Compound & Space group & System & Functional & Remark & Result \\
\hline
Sc2Te3 & P21/m & (010) surface, 10.1 Å film & WC & - & ionization potential (IP) 5.23 eV \\
hexagonal YPt$_2$Ge & P6$_3$/mmc & - & MGGAC & - & average DOS within approximately ±0.4 eV of the Fermi level 0.364 states/eV per atom \\
rhombohedral In$_6$AlP$_6$Sb & R3m & neutral In-site vacancy (VIn) (site 3 of 6), 42-atom supercell & HSE & doubtful & total magnetization of the cell 0.500 μ_B; largest single-site spin moment (m$_{max}$) 0.070 μ_B \\
tetragonal NiGe$_4$ & P4/nbm & (101) surface, t$_{film}$ = 7.6 Å & r²SCAN & - & E$_{vac}$ − E$_F$ 4.51 eV \\
tetragonal TaMo & P4/nmm & neutral Mo-site vacancy (VMo) (14-fold site), 32-atom supercell, Ta-rich conditions & r²SCAN+rVV10 & doubtful: it includes the strain energy of another functional's geometry & E$_{form}$ 3.94 eV \\
Ga6Se5S & Cm & sheet, 2 layers & LDA & doubtful & CBM depth below vacuum 4.34 eV \\
PtAuGa2 & P-3m1 & neutral Pt vacancy, 36-atom cell & HISS & - & average DOS within approximately ±0.4 eV of the Fermi level 0.307 states/eV per atom \\
tetragonal Ba$_2$IrO$_4$ & I4/mmm & C-for-O substitution (CO) (next to 1 Ir), 1 of 20 replaced & r²SCAN & - & ΔE$_{sub}$ 5.77 eV \\
rhombohedral AgCu$_2$Al$_4$ & R$\bar{3}$m & neutral Cu-site vacancy (VCu), 28-atom supercell, elemental reference states & MS-B86bl & doubtful: it includes the strain energy of another functional's geometry & E$_{form}$ 0.90 eV \\
tetragonal Y$_2$Co$_4$Si$_3$P & P4mm & neutral Si-site vacancy (VSi) (site 3 of 3), 40-atom supercell & r²SCAN & - & average DOS within approximately ±0.4 eV of the Fermi level 0.531 states/eV per atom; total magnetization of the cell 4.931 μ_B; largest single-site spin moment (m$_{max}$) 0.670 μ_B \\
CaSnCd2O4 & Pmm2 & - & GGA-PBEsol & - & volume 17.6 Å³/atom \\
monoclinic Fe$_3$Co$_8$NiPd & Cm & - & GGA-PBEsol & - & average DOS within approximately ±0.4 eV of the Fermi level 1.071 states/eV per atom; spin polarization near E$_F$ -50.17 %; largest single-site spin moment (m$_{max}$) 2.652 μ_B; enthalpy of mixing ΔH$_{mix}$ from the C2/m end members Fe$_3$Co$_8$Ni$_2$ and Fe$_3$Co$_8$Pd$_2$ 2.547 meV per atom \\